Computed values

Task: estimate the G0W0@r²SCAN result for Lu3Se2S2 (Cmmm) (start: r²SCAN) (remark: a lower bound).
Answer: inelastic mean free path of holes at 2 eV by G0W0 9.9 nm